DFT results

Compound, Space group, Case, Functional, Remark, Result
wurtzite AlN, "P63mc, No. 186", "gold dopant on an aluminum site, charge 0, spin 1, about C1 symmetry, nucleus: Al with 4 N at 1.86 to 1.89 Å, 3.25 Å from the atom with the most spin", r²SCAN on HSE06 geometries, -, ²⁷Al quadrupolar coupling constant -2.68 MHz; net unpaired spin inside the atomic Voronoi polyhedron 0.001 electrons
alpha-Al2O3, -, "hafnium dopant on an aluminum site paired with a hafnium dopant on an aluminum site, charge 0, spin 1, about Ci symmetry, nucleus: Al with 6 O at 1.84 to 1.99 Å, 3.27 Å from the atom with the most spin, mean of 2 alike", HSE06, the ground state is unsure, ²⁷Al quadrupolar coupling constant -2.96 MHz; ηQ 0.54; net unpaired spin inside the atomic Voronoi polyhedron 0.005 electrons; site-projected net spin of s character (PAW sphere) 0.003 electrons; d-orbital spin population in the atom's PAW sphere 0.001 electrons